Simulation summary

Compound	Symmetry	Case	Functional	Remark	Result	experiment
BaMgLaBiO5	Imm2	-	GGA-PBEsol	-	hole mass (harmonic mean over directions) 1.655 m_e; highest zone-centre vibration of the computed cell 739.8 cm⁻¹	-
triclinic KRb3Al4As4O2	P1	-	mBEEF	doubtful	hole mass (harmonic mean over directions) 0.517 m_e	-
tetragonal K2Cu2SiC3	I4mm	-	v2-sregTM	-	hole mass (harmonic mean over directions) 1.062 m_e	-
monoclinic Mg6SSe5	C2/m	-	GAM	doubtful	hole mass (harmonic mean over directions) 0.387 m_e	-
NiTi2O5	Cmcm	-	GGA-PBEsol	-	hole mass (harmonic mean over directions) 1.252 m_e; shear modulus (Hill average) 66.88 GPa; Young's modulus (Hill average) 178.9 GPa; largest spin moment on one atom 1.509 μB; Poisson's ratio (Hill average) 0.338; longitudinal speed of sound in a polycrystal 7.875 km/s	-
Y2In2SeS5	Cm	-	AK13	-	hole mass (harmonic mean over directions) 1.492 m_e	-
monoclinic PdSeO3	C2/m	nanosheet, 1-layer slab	r2SCAN+rVV10	-	hole mass (harmonic mean over directions) 1.083 m_e	-
rhombohedral KAg3ZrSe3S	R3m	-	MS-PBEl	-	hole mass (harmonic mean over directions) 0.784 m_e; energy of mixing from KAg3ZrSe4 and KAg3ZrS4 in the P-43m structure -3.765 meV/atom	-
SrMg5SeS5	P1	-	HSE	-	hole mass (harmonic mean over directions) 0.563 m_e; energy of mixing from SrMg5Se6 and SrMg5S6 in the C2/m structure 6.487 meV/atom	-
monoclinic Mg4Cd3Hg3S2Se8	Pm	-	TASK	-	hole mass (harmonic mean over directions) 0.417 m_e; median energy of the optical transitions 6.700 eV	-
monoclinic Fr3Y2LuS6	C2/m	-	r²SCAN	-	hole mass (harmonic mean over directions) 0.616 m_e; shear modulus (Hill average) 27.83 GPa; Young's modulus (Hill average) 69.36 GPa; energy of mixing from FrLuS2 and FrYS2 in the R-3m structure 0.838 meV/atom; Poisson's ratio (Hill average) 0.246; longitudinal speed of sound in a polycrystal 3.810 km/s	-
orthorhombic ScTeI	Pmmn	nanosheet, 2-layer	rVV10	-	hole mass (harmonic mean over directions) 0.235 m_e	-
orthorhombic LiS	Fmmm	-	GGA-PBEsol	-	hole mass (harmonic mean over directions) 0.775 m_e	-
InTaOBr4	C2	-	r2SCAN+rVV10	-	hole mass (harmonic mean over directions) 0.498 m_e	-
monoclinic Ca6SeTe2S3	C2	-	GLLB-SC	-	hole mass (harmonic mean over directions) 0.489 m_e	-
monoclinic ScBi2SbSe6	Cm	-	r²SCAN	-	hole mass (harmonic mean over directions) 0.655 m_e	-
hexagonal KSrSb	P6_3/mmc	-	rev-vdW-DF2	-	hole mass (harmonic mean over directions) 0.137 m_e	-
orthorhombic SnSe	Pnma	-	MS2	-	hole mass (harmonic mean over directions) 0.304 m_e	hole mass = 0.15 m_e (orthorhombic, density-of-states)
monoclinic SrAgAuSnS4	C2	-	GGA-PBEsol	doubtful: the gap is so narrow that the bands may be inverted	hole mass (harmonic mean over directions) 0.373 m_e	-
monoclinic In6Ga2TeSe7	Cm	-	r2SCAN+D3(BJ)	-	hole mass (harmonic mean over directions) 0.234 m_e	-
rhombohedral Sn2O3	R-3	nanosheet, 1-layer slab	LDA	-	hole mass (harmonic mean over directions) 1.191 m_e	-
rhombohedral YSiO	R-3m	-	EV93	-	hole mass (harmonic mean over directions) 0.977 m_e	-
orthorhombic Ca2HfThBr12	Pmm2	-	r2SCAN+D3(BJ)	-	hole mass (harmonic mean over directions) 1.054 m_e; shear modulus (Hill average) 12.33 GPa; Young's modulus (Hill average) 31.66 GPa; energy of mixing from CaThBr6 and CaHfBr6 in the Pmma structure 15.72 meV/atom; Poisson's ratio (Hill average) 0.284	-
trigonal TlHgInCl6	P312	-	LDA	-	hole mass (harmonic mean over directions) 0.899 m_e	-
cubic H8N2ClF	F-43m	-	GGA-PBEsol	-	hole mass (harmonic mean over directions) 1.661 m_e; highest zone-centre vibration of the computed cell 3088 cm⁻¹	-
trigonal InGa4AlAs6	P3	-	r²SCAN	-	hole mass (harmonic mean over directions) 0.151 m_e	-
cubic TaPtAl	F-43m	-	r2SCAN+SOC	-	hole mass (harmonic mean over directions) 0.388 m_e	-
tetragonal Cs2AgAuF6	I4/mmm	-	HSEsol	-	hole mass (harmonic mean over directions) 1.520 m_e	-
monoclinic Rb2CdZn2S4	C2/m	-	r²SCAN	doubtful	hole mass (harmonic mean over directions) 0.977 m_e	-
rhombohedral US2Cl2	R-3m	-	rVV10	doubtful	hole mass (harmonic mean over directions) 2.601 m_e	-
tetragonal K2TeBr4	I4/mmm	-	AM05	doubtful	hole mass (harmonic mean over directions) 6.101 m_e	-
Ag2SiTe3	Cmc21	-	GGA-PBEsol	-	hole mass (harmonic mean over directions) 0.461 m_e; shear modulus (Hill average) 15.58 GPa; Young's modulus (Hill average) 42.29 GPa; Poisson's ratio (Hill average) 0.357; longitudinal speed of sound in a polycrystal 3.449 km/s	-